DFT results

[r2SCAN+D3(BJ)-ATM] tetragonal ordered Sc₀.₅In₀.₂₅Al₀.₂₅N [No. 123]: hole mass (harmonic mean over directions) = 0.342 m_e